Calculated properties

crystal	symmetry	case	observed	method	remark	result
β-V2O5	-	temperature: 300	V2O5 (Pmmn): thermal conductivity 4.4 W/(m K) (298 K)	r²SCAN+U+rVV10	-	maximum directional κL at room temperature from the r2SCAN+U phonon Boltzmann transport equation 11.91 W/(m K); average κL at room temperature without isotope scattering (r2SCAN+U, phonon BTE) 6.87 W/(m K); four-phonon contribution to the total scattering rate of heat-carrying phonons at room temperature (BTE, r2SCAN+U) 7.3 %; thermal-conductivity-weighted median phonon mean free path Λ50 at room temperature (Boltzmann transport, r2SCAN with Hubbard U) 19.6 nm; lattice thermal conductivity along the a axis at room temperature from the Boltzmann transport equation with r2SCAN+U 2.02 W/(m K); κ_lat,b (300 K, BTE, r²SCAN+U) 11.91 W/(m K)
tetragonal CuO	P42/m	temperature: 300	CuO (C2/c): thermal conductivity 13.5 W/(m K) (298 K)	r²SCAN+U	without scattering by spins	maximum directional κL at room temperature from the r2SCAN+U phonon Boltzmann transport equation 24.99 W/(m K); average κL at room temperature without isotope scattering (r2SCAN+U, phonon BTE) 25.08 W/(m K); lattice thermal conductivity along the a axis at room temperature from the Boltzmann transport equation with r2SCAN+U 24.99 W/(m K); κ_lat,b (300 K, BTE, r²SCAN+U) 24.99 W/(m K); c-axis lattice thermal conductivity at room temperature from the Boltzmann transport equation with r2SCAN+U 23.38 W/(m K)
tetragonal Mg3VO4	I4/mmm	temperature: 300	-	r²SCAN+U	without scattering by spins	maximum directional κL at room temperature from the r2SCAN+U phonon Boltzmann transport equation 41.66 W/(m K); average κL at room temperature without isotope scattering (r2SCAN+U, phonon BTE) 42.24 W/(m K); lattice thermal conductivity along the a axis at room temperature from the Boltzmann transport equation with r2SCAN+U 41.66 W/(m K); κ_lat,b (300 K, BTE, r²SCAN+U) 41.66 W/(m K); c-axis lattice thermal conductivity at room temperature from the Boltzmann transport equation with r2SCAN+U 37.69 W/(m K)
tetragonal ordered Hf0.25Ti0.75O2	P-4m2	temperature: 300	-	r²SCAN+U	-	maximum directional κL at room temperature from the r2SCAN+U phonon Boltzmann transport equation 5.56 W/(m K); average κL at room temperature without isotope scattering (r2SCAN+U, phonon BTE) 4.25 W/(m K); four-phonon contribution to the total scattering rate of heat-carrying phonons at room temperature (BTE, r2SCAN+U) 18.0 %; thermal-conductivity-weighted median phonon mean free path Λ50 at room temperature (Boltzmann transport, r2SCAN with Hubbard U) 3.9 nm; lattice thermal conductivity along the a axis at room temperature from the Boltzmann transport equation with r2SCAN+U 5.56 W/(m K); κ_lat,b (300 K, BTE, r²SCAN+U) 5.56 W/(m K)
cubic ZnNi3O4	Pm-3m	temperature: 300	-	r²SCAN+U	without scattering by spins	maximum directional κL at room temperature from the r2SCAN+U phonon Boltzmann transport equation 28.66 W/(m K); average κL at room temperature without isotope scattering (r2SCAN+U, phonon BTE) 29.34 W/(m K); lattice thermal conductivity along the a axis at room temperature from the Boltzmann transport equation with r2SCAN+U 28.66 W/(m K); κ_lat,b (300 K, BTE, r²SCAN+U) 28.66 W/(m K); c-axis lattice thermal conductivity at room temperature from the Boltzmann transport equation with r2SCAN+U 28.66 W/(m K)
orthorhombic KMn2FeO6	Cmcm	temperature: 300	-	r²SCAN+U	without scattering by spins	maximum directional κL at room temperature from the r2SCAN+U phonon Boltzmann transport equation 14.31 W/(m K); average κL at room temperature without isotope scattering (r2SCAN+U, phonon BTE) 9.87 W/(m K); lattice thermal conductivity along the a axis at room temperature from the Boltzmann transport equation with r2SCAN+U 13.43 W/(m K); κ_lat,b (300 K, BTE, r²SCAN+U) 14.31 W/(m K); c-axis lattice thermal conductivity at room temperature from the Boltzmann transport equation with r2SCAN+U 1.76 W/(m K)
rhombohedral NaMoO2	R-3m	temperature: 300	-	r²SCAN+U	without scattering by spins	maximum directional κL at room temperature from the r2SCAN+U phonon Boltzmann transport equation 25.68 W/(m K); average κL at room temperature without isotope scattering (r2SCAN+U, phonon BTE) 21.11 W/(m K); lattice thermal conductivity along the a axis at room temperature from the Boltzmann transport equation with r2SCAN+U 25.68 W/(m K); κ_lat,b (300 K, BTE, r²SCAN+U) 25.68 W/(m K); c-axis lattice thermal conductivity at room temperature from the Boltzmann transport equation with r2SCAN+U 7.41 W/(m K)
monoclinic Er3Ni2Sb3O14	C2	temperature: 300	-	r²SCAN+U	without scattering by spins	maximum directional κL at room temperature from the r2SCAN+U phonon Boltzmann transport equation 3.05 W/(m K); average κL at room temperature without isotope scattering (r2SCAN+U, phonon BTE) 2.69 W/(m K); lattice thermal conductivity along the a axis at room temperature from the Boltzmann transport equation with r2SCAN+U 2.98 W/(m K); κ_lat,b (300 K, BTE, r²SCAN+U) 2.36 W/(m K); c-axis lattice thermal conductivity at room temperature from the Boltzmann transport equation with r2SCAN+U 2.97 W/(m K)